Calculated properties

- CrPtS4 (P2/m): LDA (remark: doubtful: it includes the strain energy of another functional's geometry) energy of formation -0.60 eV/atom
- Zn4Te3Se (P-43m, No. 215): LDA hole mass (harmonic mean over directions) 0.183 m_e, shear modulus (Hill average) 27.39 GPa, Young's modulus (Hill average) 71.11 GPa, elastic constant C11 82.64 GPa, elastic constant C12 46.78 GPa
- TiZrSn2S8, nanosheet: PBE mean distance to the nearest neighbour 2.525 Å, height between the outermost atoms 2.994 Å, lattice constant a 3.617 Å, lattice constant b 12.76 Å, mean distance from the Sn site to its 6 nearest neighbours 2.585 Å
- BaPbSn2O6 (P4/mmm): B3LYP calculated smallest direct gap 3.938 eV
- Al5GaN6 (P31m, No. 157), -2% biaxial strain in the (11-20) plane: PBE lowest optical phonon at the zone centre (negative if imaginary) 201.3 cm⁻¹, mean electronic relative permittivity 4.679, long-wavelength refractive index (mean over directions) 2.163
- PdCo2Fe (P4mm, No. 99): PET-OMat-S (machine-learned potential) bulk modulus 166 GPa
- MoRu (P-6m2, No. 187): PBEsol volume 14.3 Å³/atom
- Ti3HfO8 (Immm, No. 71), +1.2% biaxial strain in the (001) plane: PBE hole mass (harmonic mean over directions) 2.505 m_e, energy relative to the unstrained cell 5.290 meV/atom, mean in-plane stress, positive in tension 6.534 GPa